DFT results

r²SCAN+SOC gives arsenic replacing germanium (site 1 of 3) in Si<sub>8</sub>C<sub>5</sub>Ge<sub>3</sub> in #8 (1/6 substitution) a N(E) within ~0.4 eV of E<sub>F</sub> of 0.120 states/eV per atom.
PBEsol predicts that a neutral Fe vacancy in TiMnFe4 in F-43m (24-atom cell) (remark: doubtful) has a N(E) within ~0.4 eV of E<sub>F</sub> of 1.124 states/eV per atom, a spin polarization P close to the Fermi level of 13.87 %, a total magnetic moment per cell of 34.97 μ_B and a highest spin moment of any atom of 3.309 μ_B.
r²SCAN predicts that scandium replacing zirconium (14-fold site) in Zr<sub>5</sub>Al<sub>2</sub>Sn in #69 (1/20 substitution) has a substitution energy E<sub>sub</sub> of 0.07 eV.
HSE06 gives CsCuS in #63 a calculated VBM–CBM gap of 2.78 eV.
HSE06 predicts that carbon replacing nitrogen (site 5 of 5) in ordered Sc<sub>0.625</sub>Al<sub>0.375</sub>N in #47 (C doping level: 3.12%) has a calculated largest energy gap near the Fermi level of 1.117 eV and a calculated E<sub>LUMO</sub> − E<sub>HOMO</sub> of 0.000 eV.
HSE06 predicts that a neutral boron vacancy in NpB<sub>2</sub> in #191 (B-rich limit, 24-atom supercell) (remark: doubtful: it includes the strain energy of another functional's geometry) has a defect formation enthalpy ΔH<sub>f</sub> of 2.38 eV.
r²SCAN gives copper replacing nickel in Ni<sub>2</sub>HfGe<sub>2</sub> in #139 (Cu doping level: 10%) a N(E) within ~0.4 eV of E<sub>F</sub> of 0.509 states/eV per atom.
HSE06 predicts that the (100) surface of CaBiO2I in I4mm (8.0 Å film) has an EA of 2.69 eV.
HSE06 gives Cs<sub>3</sub>RbRhO<sub>4</sub> in #8 a highest spin moment of any atom of 1.706 μ_B, a median photon energy hν for optical transitions of 7.956 eV and a mixing enthalpy with respect to C2/m Cs<sub>4</sub>RhO<sub>4</sub> and C2/m Rb<sub>4</sub>RhO<sub>4</sub> of 1.307 meV/atom.
HSE06 gives a (100)-oriented ordered In<sub>0.8</sub>Ga<sub>0.2</sub>As surface in #119 (4.2 Å thick film) an EA of 3.67 eV.
LDA predicts that neutral antisite phosphorus on the silver sublattice in RbKAgP in #38 (32-atom cell, chemical potentials of the pure elements) (remark: doubtful: it includes the strain energy of another functional's geometry) has a defect formation enthalpy ΔH<sub>f</sub> of 0.61 eV.
PBEsol predicts that Li<sub>2</sub>AgAsSeS<sub>3</sub> in #8 has a density ρ of 3.672 g cm⁻³, an average nearest-neighbor distance of 2.300 Å, a cell length a of 7.997 Å, a b of 7.900 Å, a unit-cell parameter c of 6.632 Å and a β angle of the conventional unit cell of 126.6 deg.
r²SCAN predicts that neutral antisite cadmium on the germanium sublattice in SrCd<sub>2</sub>Ge<sub>2</sub> in #139 (cell size N<sub>atoms</sub> = 25) has a mean outward NN displacement Δr around the defect of 0.015 Å and a maximum host-atom displacement Δr<sub>max</sub> of 0.066 Å.
HSE06 predicts that a (0001) surface slab of Ru<sub>4</sub>Co (~11 Å thick ({111} of the parent cubic lattice), outermost Ru replaced by Cu) (remark: doubtful) has an electron work function of 4.25 eV.
r²SCAN+D3(BJ)-ATM+SOC predicts that AuBiTe in #198 (remark: doubtful: it includes the strain energy of another functional's geometry) has a formation energy of -0.06 eV atom⁻¹.
HSE12s gives a sheet of PbCN2 in Pnma (1 layer) a calculated VBM–CBM gap of 3.02 eV.
LDA predicts that a (100)-oriented KLiS surface in #129 (8.5 Å thick film) has an ionization potential (IP) of 4.06 eV.
HSE06 gives silicon replacing aluminum in Sc<sub>2</sub>VAlO<sub>6</sub> in #146 (1/4 substitution) a total magnetic moment per cell of 9 μ_B.
r²SCAN gives silicon replacing indium in TlSe-type KInS<sub>2</sub> (1/8 substitution) a calculated largest energy gap near the Fermi level of 2.564 eV and a calculated E<sub>LUMO</sub> − E<sub>HOMO</sub> of 0.000 eV.
r²SCAN+D3(BJ) predicts that neutral antisite selenium on the gallium sublattice (site 3 of 3) in In<sub>5</sub>Ga<sub>3</sub>TeSe<sub>7</sub> in #6 (cell size N<sub>atoms</sub> = 32) has a total magnetic moment per cell of 1 μ_B and a highest spin moment of any atom of 0.424 μ_B.
TASK gives a neutral bismuth vacancy in KBa<sub>2</sub>BiO in #123 (cell size N<sub>atoms</sub> = 40) (remark: doubtful: the moment doesn't fit the electron count, so bands are partly filled on this k-mesh) a total magnetic moment per cell of 0.743 μ_B and a highest spin moment of any atom of 0.018 μ_B.
HSE06 gives a neutral P vacancy (site 2 of 3) in In2PAs in Pmm2 (32-atom cell, from the pure elements) (remark: doubtful: it includes the strain energy of another functional's geometry) a defect formation enthalpy ΔH<sub>f</sub> of 2.90 eV.
vdW-DF-C09 gives Sr<sub>2</sub>Ca<sub>2</sub>SO<sub>3</sub> in #44 (remark: doubtful: the cell and its end members may not have kept one structure) a mixing enthalpy with respect to I41/amd SrCaO<sub>2</sub> and I41/amd SrCaS<sub>2</sub> of 177.6 meV/atom.
PBEsol gives MnFeCo<sub>4</sub>Ni<sub>4</sub> in #25 (remark: doubtful) a VRH Poisson's ratio of 0.263, a longitudinal wave speed c<sub>L</sub> in a polycrystal of 6.489 km/s, a transverse sound velocity v<sub>t</sub> of the polycrystalline aggregate of 3.682 km/s and a Debye temperature from elastic constants of 557.9 K.
r²SCAN predicts that calcium replacing strontium (3-fold site) in Sr<sub>5</sub>Bi<sub>3</sub> in #193 (1/20 substitution) has a N(E) within ~0.4 eV of E<sub>F</sub> of 0.267 states/eV per atom.
PET-OMat-S (machine-learned potential) predicts that gallium replacing nitrogen in pyrite PtN<sub>2</sub> (1/16 substitution) has a substitution energy E<sub>sub</sub> of 3.23 eV.
r²SCAN gives the (110) surface of CaHfNi2 in P4/mmm (4.5 Å film) a N(E) within ~0.2 eV of E<sub>F</sub> of 0.736 states/eV per atom.
PBEsol gives a (10-10)-oriented Sc<sub>6</sub>RhAs<sub>2</sub> surface in #189 (19.0 Å thick film) a specific surface energy of 1.07 J/m^2.
rev-vdW-DF2 predicts that Co<sub>3</sub>Ni in #59 has a N(E) within ~0.2 eV of E<sub>F</sub> of 0.722 states/eV per atom, a spin polarization P close to the Fermi level of -56.38 % and a highest spin moment of any atom of 1.606 μ_B.
BEEF-vdW gives a neutral C vacancy (site 1 of 3) in HfZr4C5 in C2/m (30-atom cell) a N(E) within ~0.4 eV of E<sub>F</sub> of 0.174 states/eV per atom.
PBEsol+SOC gives a (100) slab of URh2Ge2 in P4/nmm (6.2 Å slab) (remark: not the ground state; doubtful: the cell's symmetry or starting geometry may have kept it from a lower structure) a specific surface energy of 1.69 J/m^2.
TASK gives a neutral arsenic vacancy (8-fold site) in CsMg<sub>4</sub>As<sub>3</sub> in #123 (cell size N<sub>atoms</sub> = 32) a highest spin moment of any atom of 0.017 μ_B.